- In$_{3}$N$_{2}$Sb (space group Imm2, no. 44): r²SCAN+rVV10 (remark: doubtful: it includes the strain energy of another functional's geometry) energy of formation 0.02 eV per atom